Simulation summary

Ta4CN3 in P-6m2, (11-20) surface, 5.9 Å film by PBEsol → electron work function 4.4 eV
NbMo$_8$ in I4/mmm, No. 139, (1 1 0) surface plane, 6.7 Å thick film by r²SCAN+D3(BJ) → electron work function 4.7 eV
MoNi2, (001) film, about 8 Å thick ({0001} on the underlying hexagonal axes), with Cu for the outermost Ni by r2SCAN → electron work function 4.8 eV
YInSe$_3$ in P3m1, No. 156, nanosheet, 2L by rVV10 (remark: doubtful) → electron work function 6.8 eV
Sc$_3$AuAl$_2$, slab cut parallel to the (110) plane, thickness ≈ 10 Å by PBEsol → electron work function 3.7 eV
TaIrAl in P$\bar{6}$2m, No. 189, (10$\bar{1}$0) surface plane, 12.8 Å thick film by HSE06 → electron work function 4.5 eV
Y2HfN3 in I4/mmm, (001) surface, 14.1 Å film by PBEsol → electron work function 1.6 eV
Nb$_2$W$_2$Mo in Fmm2, No. 42, (1 1 0) surface plane, 7.8 Å thick film by r²SCAN+SOC → electron work function 4.0 eV
Mo$_3$Co$_3$Al$_2$ in R32, No. 155, (10$\bar{1}$0) surface plane, 10.0 Å thick film by PBEsol → electron work function 4.6 eV
Zr$_2$PdAl$_2$ in P4/mbm, No. 127, (1 0 0) surface plane, 12.9 Å thick film by r2SCAN → electron work function 3.5 eV
Y2Pd2In in P4/mbm, (100) surface, 15.3 Å film by LDA → electron work function 3.5 eV
CoGa$_2$Al$_6$ in P$\bar{6}$2m, No. 189, (10$\bar{1}$0) surface plane, 11.8 Å thick film by HSE03 → electron work function 4.3 eV
HfRhAs in Pnma, No. 62, (0 0 1) surface plane, 11.3 Å thick film by PBEsol → electron work function 4.0 eV
Zr$_4$NiBi$_2$ in I4/mcm, No. 140, (1 0 1) surface plane, 4.6 Å thick film by r2SCAN → electron work function 3.8 eV
LaAgZn$_2$ in Fm$\bar{3}$m, No. 225, (1 1 0) surface plane, 4.8 Å thick film by PBEsol → electron work function 3.2 eV
Co$_2$Pt$_5$Ni$_3$ in C2/m, No. 12, (1 0 0) surface plane, 12.2 Å thick film by r2SCAN → electron work function 4.7 eV
PdAu$_6$In$_2$ in C2/m, No. 12, (0 1 0) surface plane, 6.2 Å thick film by r2SCAN → electron work function 4.8 eV
L12 ZrAl$_3$ in Pm$\bar{3}$m, No. 221, (1 1 1) surface plane, 7.1 Å thick film by PBEsol → electron work function 4.5 eV; vs experiment: ZrAl3 (phase not stated): work function = 3.31 eV (1400 K, approximate)
Y6RuGa2 in P-62m, (10-10) surface, 20.0 Å film by r2SCAN → electron work function 3.0 eV
Sn3CuO4 in Amm2, sheet, 2 layers by rVV10 (remark: doubtful) → electron work function 4.7 eV
HfZrVS$_6$ in R3, No. 146, nanosheet, layer number N = 1 by PBEsol+SOC → electron work function 6.0 eV
La$_2$IrRhB$_2$N$_2$ in P$\bar{4}$m2, No. 115, (0 0 1) surface plane, 15.0 Å thick film by optB88-vdW → electron work function 2.4 eV
NbCo$_2$B$_2$ in Cmc2$_1$, No. 36, (0 1 0) surface plane, 14.2 Å thick film by r2SCAN → electron work function 4.4 eV
Zr$_8$Bi in I4/mmm, No. 139, (0 0 1) surface plane, 4.2 Å thick film by r2SCAN → electron work function 3.5 eV